{"compound": "α-cristobalite SiO2(101) with 4.9 NH2 per nm²", "system": "etch step (*O)2SiF2 + HF(g) → (*O)SiF3 + *OH (HF breaking the Si-O back bond, with a neighbouring group of the surface as the proton's relay; once the site has reacted with 1 HF), 1.63 nm² cell", "method": "RPBE//r²SCAN+rVV10", "remark": "r2SCAN+rVV10 missed its lab check on barriers; the surface is metastable, as it has a lower form", "activation barrier (from the adsorbed state) [eV]": 0.93, "transition-state energy (relative to the separated reactants) [eV]": 0.54, "reverse barrier [eV]": 0.81}
{"compound": "Ge(100)-(2×1), with one H on each dimer atom", "system": "etch step (*Ge)2GeCl2 → the surface without it + GeCl2(g) (GeCl2 leaving; once the site has reacted with 1 HCl), 1.28 nm² cell", "method": "HSE06-D3(BJ)//r²SCAN+rVV10 with a ωB97M-V cluster correction", "remark": "r2SCAN+rVV10 missed its lab check on barriers; the saddle may be that of another motion", "activation barrier [eV]": 2.27, "reverse barrier (from the adsorbed products) [eV]": 0.11, "overall barrier (largest rise from any state to a later one, desorption included) [eV]": 2.89}